DFT results

Crystal & System & Method & Remark & Result \\
\hline
gaseous Nb(OEt)5 & name: pentaethoxoniobium & binary-encounter-Bethe (BEB) theory on Hartree-Fock orbitals with an ωB97M-V threshold & not checked against measurements; Hartree-Fock's electronic state may differ from DFT's & maximum total electron-impact ionization cross section 38.1 Å²; E(σ$_{max}$) for electron-impact ionization 83 eV \\
gaseous TeOF & name: fluorooxotellurium & binary-encounter-Bethe (BEB) theory on Hartree-Fock orbitals with an ωB97M-V threshold & not checked against measurements & maximum total electron-impact ionization cross section 6.14 Å²; E(σ$_{max}$) for electron-impact ionization 84 eV \\
gaseous HCOOH & name: formic acid & binary-encounter-Bethe (BEB) theory on Hartree-Fock orbitals with an ωB97M-V threshold & - & maximum total electron-impact ionization cross section 4.90 Å² \\
gaseous TiF3 & name: titanium trifluoride & binary-encounter-Bethe (BEB) theory on Hartree-Fock orbitals with an ωB97M-V threshold & not checked against measurements; Hartree-Fock's electronic state may differ from DFT's & maximum total electron-impact ionization cross section 5.73 Å²; E(σ$_{max}$) for electron-impact ionization 122 eV \\
gaseous Sc(OMe)2 & name: dimethoxoscandium & binary-encounter-Bethe (BEB) theory on Hartree-Fock orbitals with an ωB97M-V threshold & not checked against measurements; Hartree-Fock's electronic state may differ from DFT's & maximum total electron-impact ionization cross section 12.7 Å²; E(σ$_{max}$) for electron-impact ionization 77 eV \\
gaseous SiMe3 & name: trimethylsilyl radical & binary-encounter-Bethe (BEB) theory on Hartree-Fock orbitals with an ωB97M-V threshold & not checked against measurements & maximum total electron-impact ionization cross section 12.5 Å²; E(σ$_{max}$) for electron-impact ionization 68 eV \\
gaseous SeH(OEt) & name: ethoxohydridoselenium & binary-encounter-Bethe (BEB) theory on Hartree-Fock orbitals with an ωB97M-V threshold & not checked against measurements & maximum total electron-impact ionization cross section 11.0 Å²; E(σ$_{max}$) for electron-impact ionization 74 eV \\
gaseous Si(vinyl)Cl2 & name: dichloro(vinyl)silicon & binary-encounter-Bethe (BEB) theory on Hartree-Fock orbitals with an ωB97M-V threshold & not checked against measurements & maximum total electron-impact ionization cross section 13.7 Å²; E(σ$_{max}$) for electron-impact ionization 70 eV \\
gaseous GeCl2(OMe) & name: dichloro(methoxo)germanium & binary-encounter-Bethe (BEB) theory on Hartree-Fock orbitals with an ωB97M-V threshold & not checked against measurements & maximum total electron-impact ionization cross section 12.9 Å²; E(σ$_{max}$) for electron-impact ionization 75 eV \\
gaseous SiH3(CH2tBu) & name: (neopentyl)silane & binary-encounter-Bethe (BEB) theory on Hartree-Fock orbitals with an ωB97M-V threshold & not checked against measurements & maximum total electron-impact ionization cross section 17.3 Å²; E(σ$_{max}$) for electron-impact ionization 72 eV \\
gaseous SeO2Br & name: bromodioxoselenium & binary-encounter-Bethe (BEB) theory on Hartree-Fock orbitals with an ωB97M-V threshold & not checked against measurements; its ionization threshold is unsure & maximum total electron-impact ionization cross section 8.85 Å²; E(σ$_{max}$) for electron-impact ionization 82 eV \\
gaseous MgCl & name: magnesium monochloride & binary-encounter-Bethe (BEB) theory on Hartree-Fock orbitals with an ωB97M-V threshold & not checked against measurements & maximum total electron-impact ionization cross section 6.81 Å²; E(σ$_{max}$) for electron-impact ionization 52 eV \\